| Formula | Space group | Case | Theory | Result |
|---|---|---|---|---|
| InGa₄Al₃Sb₈ | R3m, rhombohedral | Ga-site Pb (site 4 of 4), 1 out of 16 | r2SCAN | theoretical energy gap between occupied and unoccupied states 0.000 eV |
| indium nitride | - | In-site P, 1 out of 24 | r2SCAN | unit-cell edge length a 3.524 angstrom; c-axis length 5.708 angstrom; average nearest-neighbor distance at the 4-coordinate dopant site 1.703 angstrom; ΔV_atom/V_atom -1.534 % |